First-principles data

r2SCAN meta-GGA predicts that Re₄TcC₃ (space group P6₃/mmc, hexagonal) has a K0 of 411 GPa.
r2SCAN meta-GGA predicts that Sc2PtGe6 (space group Cmmm) has a volume per atom of 18.2 A^3/atom.